Computed values

compound & symmetry & case & functional & remark & result \\
\hline
α-cristobalite SiO2(101) with 4.9 single silanols per nm² & - & reaction O-H* + B(OEt)3 → O-B(OEt)2* + EtOH (first ligand exchange), 1.63 nm² cell & r²SCAN+rVV10 & this method missed its lab check on barriers; a higher saddle may lie on the way & activation energy from the adsorbed state 0.99 eV; ΔE$_{TS}$ with reactants at infinite separation as reference -0.10 eV; backward barrier from the adsorbed products 0.91 eV; overall activation energy, largest rise from any state to a later one, with desorption included 0.99 eV \\
bixbyite indium oxide & Ia$\bar{3}$ & - & PBEsol & - & distance between O and its nearest In neighbour 2.14 Å; bond-stretching force constant k between O and its nearest In neighbor 5.8 eV/Å²; 2nd shortest O-In interatomic distance around O 2.19 Å; k$_{stretch}$(O–In) for the 2nd closest In atom to O 4.2 eV/Å²; distance between O and its 3rd closest In neighbor 2.21 Å; O–In stretching force constant for the 3rd nearest In atom 3.5 eV/Å² \\